First-principles data

At the DFT (PBEsol) level, hexagonal SnPtY (P6₃mc, #186) shows a K0 of 107 GPa.

At the DFT (PBEsol) level, trigonal PbBa₂S₃ (P3̄m1, #164) shows a K0 of 51 GPa.

At the MACE-MPA-0 (machine-learned potential) level, orthorhombic Ni₂Sr₂Si₅Ge (Amm2, #38) shows a K0 of 93 GPa.

According to HSEsol, tetragonal TaYAs (I4/mmm, #139) has a K0 of 136 GPa.

According to DFT (PBEsol), Sc6O (P-31m) has a K0 of 72 GPa.

According to MACE-MPA-0 (machine-learned potential), monoclinic Bi₃CaSr (C2/c, #15) has a K0 of 37 GPa.

According to PET-OMat-S (machine-learned potential), tetragonal CuAgHf (P4/nmm, #129) has a K0 of 126 GPa.

According to PET-MAD-S 1.6 (machine-learned potential), Ag4Al (C2/m) has a K0 of 81 GPa.